- tetragonal WPt<sub>4</sub>Ag<sub>3</sub> (I4/mmm, No. 139), lattice parameters set to WPt<sub>4</sub>Cu<sub>3</sub> values: r2SCAN computed band gap E<sub>g</sub> 0.00 eV
- TeAsBr (P3m1): HSE06+D3 computed band gap E<sub>g</sub> 1.50 eV
- orthorhombic CoSn<sub>4</sub> (Ccce, No. 68), lattice parameters set to AuSn<sub>4</sub> values: HISS computed band gap E<sub>g</sub> 0.00 eV
- TlSe-type InGaSe<sub>2</sub>, +2.4% (001) biaxial strain: HSE06 computed band gap E<sub>g</sub> 0.33 eV
- orthorhombic Ta<sub>3</sub>Pd (Cmmm, No. 65), under 12 GPa pressure: HSE06 computed band gap E<sub>g</sub> 0.00 eV
- tetragonal LaOs<sub>2</sub>In<sub>2</sub>B (P4/mmm, No. 123): HSE06 computed band gap E<sub>g</sub> 0.00 eV
- monoclinic Sr<sub>2</sub>BaNbO<sub>6</sub> (C2/m, No. 12), lattice parameters set to Sr<sub>2</sub>CaNbO<sub>6</sub> values: PBEsol computed band gap E<sub>g</sub> 0.00 eV
- monoclinic C<sub>12</sub>H<sub>16</sub>CdN<sub>2</sub>S<sub>8</sub> (C2/m, No. 12), +0.8% (010) biaxial strain: r2SCAN+rVV10 computed band gap E<sub>g</sub> 1.59 eV
- Pt<sub>2</sub>SSe<sub>3</sub>, freestanding sheet: LDA computed band gap E<sub>g</sub> 1.35 eV
- trigonal Sb<sub>2</sub>Ga<sub>2</sub>SSe<sub>5</sub> (P-3m1, No. 164), uniaxial strain ∥ [11-20]: -0.5%: HSE12s computed band gap E<sub>g</sub> 0.00 eV
- tetragonal SrHfO<sub>3</sub> (I4/mcm, No. 140), uniaxial strain ∥ [110]: +1.5%: PBEsol computed band gap E<sub>g</sub> 4.00 eV [experiment: unstrained SrHfO3 (cubic perovskite, Pm-3m): band gap = 6.1 eV]
- tetragonal ZrSnSe<sub>2</sub>S<sub>2</sub> (P-4, No. 81), +2.4% biaxial strain in (110), no Poisson relaxation: HSE06@PBE computed band gap E<sub>g</sub> 2.04 eV
- orthorhombic TiSnO<sub>4</sub> (P2<sub>1</sub>2<sub>1</sub>2<sub>1</sub>, No. 19), lattice parameters set to TiVO<sub>4</sub> values: HSEsol computed band gap E<sub>g</sub> 4.65 eV
- HgGaCl4 (P-1), at 4 GPa: rev-vdW-DF2 computed band gap E<sub>g</sub> 2.61 eV
- K2NiF4-type Ca2GeO4 (I4/mmm): DD-RSH-CAM computed band gap E<sub>g</sub> 6.62 eV
- orthorhombic VW<sub>3</sub> (Immm, No. 71), -2.4% biaxial strain in (010), no Poisson relaxation: AM05 computed band gap E<sub>g</sub> 0.00 eV